Calculations on TiMnPt (space group P2_1/m, no. 11) with DFT (r2SCAN) yield an enthalpy of formation of -0.6 eV per atom.

Calculations on EuYbPCl (space group P-3m1, no. 164) with DFT (r2SCAN) (remark: the magnetic order is undecided) yield a magnetization M of 1.7 μB/atom.